According to r2SCAN+rVV10, a single H adatom on bare CoSi2(111), ending in a Si-Co-Si trilayer (remark: not checked against measurements) has an adatom adsorption energy, E_ads = E(slab+atom) − E(slab) − E(atom) of -2.952 eV.
According to r2SCAN+rVV10, Nb_1 on Al(111) (remark: this method missed its lab check on metal adatoms; functionals disagree on its spin) has an adatom adsorption energy, E_ads = E(slab+atom) − E(slab) − E(atom) of -3.654 eV.
According to r2SCAN+rVV10, an isolated Ni adatom on W(110) under 3% biaxial compressive strain (remark: this method missed its lab check on metal adatoms) has an adatom adsorption energy, E_ads = E(slab+atom) − E(slab) − E(atom) of -4.726 eV.
At the RPBE level, the W monomer on Mo(110) with a quarter of the first-layer atoms replaced by Ag (remark: the same calculation in r2SCAN+rVV10 missed its lab check on metal adatoms; the adatom is metastable, as it's lower once it enters or rearranges the surface; the added element's arrangement is assumed) shows an adatom adsorption energy, E_ads = E(slab+atom) − E(slab) − E(atom) of -6.094 eV.